1. CClP [I4mm], under an applied pressure of 1.5 GPa: PBEsol+D3(BJ) calculated bandgap energy 2.11 eV
2. monoclinic silver antimony sulfide [C2/c], (100)-plane biaxial strain: +1.2%: DFT (r2SCAN) calculated bandgap energy 1.59 eV; vs experiment: unstrained AgSbS2 (miargyrite, C2/c): band gap 1.7 eV